Simulation summary

GGA-PBEsol run on α-cristobalite SiO2(101) with a single-silanol density of 4.9 nm⁻², band of the umbrella of CH3 bonded to C (mixed with the wag of CH2 bonded to C and O; 3 modes per cell) at the reacting site after the step O-H* + Hf(OEt)4 → O-Hf(OEt)3* + EtOH, 1.6 nm² surface cell (remark: not checked against measurements; the product may have lower forms) finished: IR intensity per cell with the field normal to the surface = 1.4 km/mol